r2SCAN+U predicts that MnPd₂F₈ [C2/c] has a hydrostatic pressure coefficient of the energy gap of 32.3 meV/GPa, a calculated bandgap volume deformation potential αV of -0.59 eV, a calculated change in the smallest direct energy gap per unit volumetric strain of -0.49 eV, a volume scaling exponent of the magnetic moment of 0.04 and a hydrostatic bulk modulus of 18.1 GPa. r2SCAN+U predicts that orthorhombic VPO₄ [Cmcm] has a hydrostatic pressure coefficient of the energy gap of -6.5 meV/GPa, a calculated bandgap volume deformation potential αV of 0.71 eV, a calculated change in the smallest direct energy gap per unit volumetric strain of 0.85 eV, a volume scaling exponent of the magnetic moment of 0.17 and a hydrostatic bulk modulus of 109 GPa.